Compound	Space group	Case	Functional	Remark	Result
Mg2Zn3O5	Imm2	-	MACE-MPA-0 (machine-learned potential)	-	volume 12.3 Å³/atom
intermetallic Nb5Ag3	C2/m, No. 12	-	PET-OMat-S (machine-learned potential)	-	shear modulus (Hill average) 34.19 GPa; Young's modulus (Hill average) 94.69 GPa; Poisson's ratio (Hill average) 0.385; longitudinal speed of sound in a polycrystal 4.506 km/s; transverse speed of sound in a polycrystal 1.950 km/s; elastic Debye temperature 249.4 K
Ti2Mo5	I4/mmm	-	r2SCAN	-	volume 15.6 Å³/atom
iron iridium manganese silicide (Fe4IrMnSi2)	P-4m2, No. 115	-	r2SCAN	doubtful	formation energy -0.28 eV/atom
Cd4Mg3S6Se	R3m, No. 160	-	r2SCAN	-	density 3.811 g/cm³; mean distance to the nearest neighbour 2.500 Å; lattice constant a 4.119 Å; lattice constant c 70.62 Å; mean distance from the Mg site to its 4 nearest neighbours 2.499 Å
gadolinium cobalt aluminum silicide (Gd2CoAl4Si2)	I4/mmm, No. 139	strained +3% in shear between [110] and [001]	r2SCAN	-	calculated band gap 0.00 eV
intermetallic NbCoNiAl	P-43m, No. 215	-	PBEsol	-	formation energy -0.43 eV/atom
RuSi2	P4/mmm	-	HSEsol	-	density of states within about 0.2 eV of the Fermi level 0.179 states/eV per atom; mean Fermi velocity 5.023 10⁵ m/s
yttrium aluminum silicide (Y2Al3Si2)	C2/m, No. 12	(100) plane strained biaxially by -3.6%	PBEsol	-	density of states within about 0.2 eV of the Fermi level 0.296 states/eV per atom; energy relative to the unstrained cell 35.26 meV/atom; mean in-plane stress, positive in tension -8.799 GPa
intermetallic Au7Al	I4/mmm, No. 139	-	LDA	doubtful: it includes the strain energy of another functional's geometry	formation energy -0.12 eV/atom
calcium silver germanide (CaAg6Ge2)	P4/mmm, No. 123	(001) plane strained biaxially by +2%	r2SCAN	-	volume 19.4 Å³/atom
intermetallic LiAg2	Fd-3m, No. 227	-	HSE06	-	volume 19.8 Å³/atom